First-principles data

formula	space group	method	heat of formation [eV/atom]
trigonal Y3C	P-3m1	rev-vdW-DF2	-0.24